Calculated properties

Task: estimate the r2SCAN+U result for Ba2FePtO6 [R-3m].
Answer: net spin moment 0.10 μB per atom

Task: estimate the r2SCAN result for 99Ru Mössbauer spectroscopy of RuLa2Ba4SbO12 [C2/m, monoclinic].
Answer: Ru Mössbauer shift δ (w.r.t. Ru metal) 0.08 mm/s, ruthenium nuclear quadrupole coupling e²Qq -0.04 mm/s, electric field gradient (EFG) Vzz at ruthenium nuclei -0.48 ×10²¹ V/m² and EFG asymmetry parameter η at the Ru site 0.83